- Pa-3 ZnSe2(110) on Pnma LaYO3(001): r²SCAN+rVV10 potential step due to the interface dipole 0.98 eV
- orthorhombic perovskite BaTiO3(100)/Ca4Al6O13(100): r²SCAN+rVV10 potential step due to the interface dipole 1.55 eV
- PbI2/ZrSe3 vdW heterojunction: r²SCAN+rVV10 interface dipole barrier -0.016 eV
- BiTeBr/WSe2 vdW heterojunction: r²SCAN+rVV10 (remark: unreliable, as it has next to no gap) interface dipole barrier 0.051 eV
- Nb3Si(100)/K3AuO(100): r²SCAN+rVV10 potential step due to the interface dipole 1.74 eV
- Pd7Se4(100)/Ta3N5(110): r²SCAN+rVV10 potential step due to the interface dipole 0.60 eV
- P-31m CaSb2O6(11-20) on R-3m B(10-11): r²SCAN+rVV10 potential step due to the interface dipole 0.05 eV
- LaCuOS(001)/ScPtSb(100): r²SCAN+rVV10 potential step due to the interface dipole 0.52 eV
- Pt2Si(112)/Pb2ZrTiO6(100) [perovskite (110)]: r²SCAN+rVV10 potential step due to the interface dipole 2.35 eV
- Sb2TeSe2(0001)/SrO2(001): r²SCAN+rVV10 potential step due to the interface dipole 0.14 eV
- WO3(001)/Bi2Te3(0001): r²SCAN+rVV10 potential step due to the interface dipole 1.02 eV
- Bi2Se3/phosphorene vdW heterojunction: r²SCAN+rVV10 (remark: unreliable, as it has next to no gap) interface dipole barrier 0.019 eV
- Sr2Nb5O9(001)/SiC2N4(100): r²SCAN+rVV10 potential step due to the interface dipole -2.04 eV
- SrGeTeO6(0001)/trigonal La2O3(0001): r²SCAN+rVV10 potential step due to the interface dipole -2.35 eV
- cubic CdS(111)A/GaAs(111)B, lattice match 3: r²SCAN+rVV10 interface dipole barrier -0.85 eV
- RuAl(110)/Y3Al5O12(110): r²SCAN+rVV10 potential step due to the interface dipole 1.37 eV
- Ca2Si(001)/t-HfO2(001): r²SCAN+rVV10 potential step due to the interface dipole -1.49 eV
- P3121 AlAsO4(01-12) on R-3c Al2O3(01-12): r²SCAN+rVV10 potential step due to the interface dipole 0.55 eV
- Zn2SnO4(101) [spinel (111)]/MgSiAs2(100): r²SCAN+rVV10 potential step due to the interface dipole -1.02 eV
- InSe(0001) (P-6m2)/BAs(111)B: r²SCAN+rVV10 potential step due to the interface dipole -0.21 eV
- ZnSnSb2(100)/CdTe(100), lattice match 2: r²SCAN+rVV10 interface dipole barrier -0.11 eV
- Te2O5(001)/TiO2(101) (I41/amd): r²SCAN+rVV10 potential step due to the interface dipole -0.55 eV
- Pm-3m MgAu(100) on P3121 GeO2(10-11): r²SCAN+rVV10 potential step due to the interface dipole -0.84 eV
- Fm-3m ThN(100) on Fd-3m MgSc2S4(110): r²SCAN+rVV10 potential step due to the interface dipole -1.43 eV
- PdS2 on CdI2: r²SCAN+rVV10 interface dipole barrier 0.093 eV
- Bi2Te2S/Cu2WS4 vdW heterojunction: r²SCAN+rVV10 interface dipole barrier -0.037 eV
- t-ZrO2(101)/Sb2TeSe2(0001): r²SCAN+rVV10 potential step due to the interface dipole 0.04 eV
- P4/mbm Mo3B2(201) on Ia-3d Y3Al5O12(110): r²SCAN+rVV10 potential step due to the interface dipole 1.81 eV
- Fe3Al2Si4(010)/Sr3GeO(100): r²SCAN+rVV10 potential step due to the interface dipole 2.33 eV
- SnSe2 on BiTeI: r²SCAN+rVV10 interface dipole barrier 0.04 eV
- Pm-3m CsCl(110) on Pn-3m Cu2O(110): r²SCAN+rVV10 potential step due to the interface dipole -1.74 eV
- BiAlO3(11-20)/MgF2(100): r²SCAN+rVV10 potential step due to the interface dipole -2.09 eV